Calculated properties

At the DFT-LDA level, In3Ga in Cmmm shows a density of states N(E) averaged over approximately E_F ± 0.2 eV of 0.422 states/eV per atom.

At the GGA-PBE level, WTiO4 in P21/c shows an a-axis length of 5.616 Å, a b of 4.799 Å, a c-axis lattice parameter of 5.632 Å, a density of 7.339 g/cm3, a ⟨d_NN⟩ of 1.990 Å and an interaxial angle β in the conventional cell of 118.2 deg.

According to r2SCAN meta-GGA, ordered Hf0.5Zr0.5O2 in P2_1/m (lattice fixed to that of HfTiO4) (remark: without LO-TO splitting) has a highest-frequency Γ mode without LO–TO splitting of 913 cm-1.

At the GGA-PBE level, an ultrathin sheet of MoSeTe (uniaxial strain ε_xx = +1.5%, x ∥ shortest lattice vector) shows a ⟨d_NN⟩ of 2.607 Å, a thickness between the outermost atoms of 3.464 Å, a shortest center-to-vertex distance in the Se coordination polyhedron of 2.554 Å, a longest Se bond length in the first coordination shell of 2.566 Å and a lateral strain ε_lat (in-plane) of -0.343 %.

According to PET-MAD-S 1.6 (machine-learned potential), Rb2Na2PBr in P4mm (remark: without LO-TO splitting) has a highest-frequency Γ mode without LO–TO splitting of 251 cm-1.

At the GGA-PBE level, ordered AlAs0.5P0.5 in P3m1 shows a Debye characteristic temperature from elastic data of 441.2 K.

According to r2SCAN meta-GGA, TlSbSe2 in R-3m has a density of 6.983 g/cm3, a ⟨d_NN⟩ of 2.991 Å, an a-axis length of 4.186 Å and an average of the 6 shortest interatomic distances from the Sb site of 2.900 Å.

At the r2SCAN meta-GGA level, SnWO5 in Pmc2_1 shows an atomic volume of 16 Å³/atom.